Simulation summary

r2SCAN gives La2Cu4Al5 (#69) a states at the Fermi level of 0.34 per eV per atom.
r2SCAN predicts that FeAuSn2 (#164) has a states at the Fermi level of 0.41 per eV per atom.
r2SCAN gives BaPd2In4 (#62) a states at the Fermi level of 0.36 per eV per atom.
r2SCAN predicts that Sc6Mg2N (#225) has a states at the Fermi level of 0.67 per eV per atom.
r2SCAN gives Ti5MnIr6 (#71) a states at the Fermi level of 0.54 per eV per atom.
r2SCAN predicts that ZrCuAs2 (#129) has a states at the Fermi level of 0.44 per eV per atom.
r2SCAN gives ScSi (#63) a states at the Fermi level of 0.49 per eV per atom.
r2SCAN gives RuCuZn2 (Fm-3m) a states at the Fermi level of 0.25 per eV per atom.
r2SCAN+U gives Sr3MgMn2O7 (Pmm2) a states at the Fermi level of 0.053 per eV per atom.
r2SCAN gives CrPd6Cu5 (#65) a states at the Fermi level of 0.44 per eV per atom.
r2SCAN gives AgAu4Ga (#74) a states at the Fermi level of 0.29 per eV per atom.
r2SCAN+rVV10 predicts that Sr2BiTe (Cmcm) has a states at the Fermi level of 0.47 per eV per atom.